Calculated properties

Calculations on an O atom (bonded to 2 In and 2 Zn; 2.87 Å from the defect) at an O vacancy (charge +2; the missing O was bonded to 2 In, 1 Ga and 1 Zn; nearest metals Ga at 2.0 Å, In at 2.1 Å, In at 2.5 Å, Zn at 2.6 Å and Zn at 3.2 Å) in In-Ga-Zn oxide (amorphous, 4:2:3 metal atomic ratio) with r²SCAN (remark: not checked against measurements; a learned potential made the glass; without the cell's charged background, about 0.2 eV higher per unit of positive charge; with the core hole its sign may differ) yield an initial-state ΔBE(O 1s) vs. the O mean in the defect-free film of -0.49 eV and a ΔE<sub>B</sub>(O 1s, initial state) with respect to the same site in the defect-free cell of 0.18 eV.

Calculations on the reaction RuO4 → RuO4* (in which the surface's Si-N bond parts) at a full inhibitor layer of methanesulfonic acid (bound by MeSO3H + NH2* → CH3SO3* + NH3; 3.4 per nm²) on amorphous Si3N4 with 4.3 NH2 and 4.3 NH per nm² (1.16 nm² cell, gas at 10 Pa) with transition-state theory on rev-vdW-DF2//r²SCAN+rVV10 (remark: not checked against measurements; a structure isn't fully relaxed; from a constrained structure, not a true saddle; its edge-sharing tetrahedra may be unusually reactive; its electronic state is in doubt; one patch of a glass that a learned potential made; other bonds change too; the final products' energy is unknown; the slab has a lower form; with estimated vibrations) yield a log₁₀ of the net reaction rate per surface site (s⁻¹) at 150 °C, side reactions ignored of -62.6, a log₁₀ of the net reaction rate per surface site (s⁻¹) at 250 °C, side reactions ignored of -50.5 and a log₁₀ of the net reaction rate per surface site (s⁻¹) at 350 °C, side reactions ignored of -42.2.

With HSE06 on r²SCAN geometries, we obtain for an O atom (bonded to 4 In; 3.23 Å from the defect) at an O vacancy holding one H (charge -1; as H on metal; the missing O was bonded to 3 In and 1 Ga; nearest metals Ga at 1.7 Å, In at 2.4 Å, In at 2.6 Å, In at 2.9 Å and In at 3.4 Å) in In-Ga-Zn oxide (amorphous, 3:1:1 metal atomic ratio) (remark: such values missed their lab check; a learned potential made the glass; it may ionize in a larger cell; metals trap two of the electrons, and in HSE06 such forms are almost never as stable as charge +1; includes a lasting rearrangement of the glass) an electric quadrupole coupling constant C_Q of the O-17 nucleus of 2.22 MHz.

Calculations on a Zn atom (bonded to 4 O; 3.72 Å from the defect) at an O vacancy (charge 0; the missing O was bonded to 1 In, 1 Ga and 2 Zn; nearest metals Ga at 1.8 Å, Zn at 1.9 Å, Zn at 2.4 Å, In at 2.5 Å and In at 3.4 Å) in In-Ga-Zn oxide (amorphous, 3:1:2 metal atomic ratio) with LAK on r²SCAN geometries (remark: such values missed their lab check; a learned potential made the glass) yield a ⁶⁷Zn C_Q of -28.0 MHz.

With HSE06 on r²SCAN geometries, we obtain for an O atom (bonded to 3 In at 2.05 to 2.15 Å) in amorphous InGaZnO4 (defect-free, quenched sample 4) (remark: such values missed their lab check; a learned potential made the glass) an electric quadrupole coupling constant C_Q of the O-17 nucleus of 4.99 MHz.

With transition-state theory on r²SCAN+rVV10, we obtain for Re/Re(0001), single adatom at an A-type step (remark: this method missed its lab check on barriers) a single-path hop rate of a step-attached adatom along the step foot at 25 °C of 1.7e-06 s⁻¹, a single-path hop rate of a step-attached adatom along the step foot at 100 °C of 0.0076 s⁻¹, a single-path hop rate of a step-attached adatom along the step foot at 250 °C of 110 s⁻¹ and a single-path hop rate of a step-attached adatom along the step foot at 400 °C of 23000 s⁻¹.

With a mean-field microkinetic model on rev-vdW-DF2 (worse than guessing on published processes), we obtain for thermal ALD of NiAl on Al/Ni-terminated NiAl(110) from Ni(iPr-dad)2, then Al(CH3CH(CH2)CH3)3 (doses: 10 Pa for 2 s then 100 Pa for 10 s, with 5 s purges, iPr-dad: 1,4-diisopropyl-1,4-diazabutadiene) (remark: this model missed its lab check; the model has no sink for the precursor's carbon, so any that stays limits growth; no growth of NiAl, with solid C favoured; that may be false, as this functional puts deposition too far uphill) a net Al gain per ALD cycle at a substrate temperature of 100 °C of 0.00 atoms/nm² and a net Ni gain per ALD cycle at a substrate temperature of 100 °C of 0.00 atoms/nm².

Calculations on gaseous TeO2Cl2 (name: dichlorodioxotellurium) with ωB97M-V//ωB97X-D3(BJ) yield an adiabatic electron affinity of 3.53 eV.

Calculations on atomic F adsorbed on Al-terminated Al3Ta(110) with detailed balance with unit sticking on rev-vdW-DF2 (remark: this method missed its lab check on binding energies) yield a desorption rate constant at 200 °C, log10(k/s⁻¹) of -44.4, a desorption rate constant at 300 °C, log10(k/s⁻¹) of -34.1 and a desorption rate constant at 400 °C, log10(k/s⁻¹) of -26.9.

With rev-vdW-DF2, we obtain for Mo(N(CH3)2)3(NH2) adsorbed on Mo/N-terminated β-Mo2N(001) a sum of net atomic Bader charges over the adsorbate of -0.65 e, a work function shift on adsorption at 1 adsorbate per 1.62 nm² of -1.00 eV and a top harmonic vibrational frequency of the adsorbed species of 3429 cm-1.

With CCSD(T) with measured sublimation enthalpies, we obtain for the reaction Rh(hfac)(CO)2(g) + 7 H2O(g) → Rh(s) + CF3CHO(g) + 5 CO2(g) + 11/2 H2(g) + 3 HF(g) (hfac: hexafluoroacetylacetonate) a 298 K reaction enthalpy of 0.24 eV.

With B2GP-PLYP-D3(BJ)//ωB97X-D3(BJ), we obtain for the gas-phase dissociative ionization e⁻ + AlCl(OH2) → Al(OH2)⁺ + Cl + 2 e⁻ (remark: not checked against measurements) a thermochemical onset at 0 K of 10.14 eV.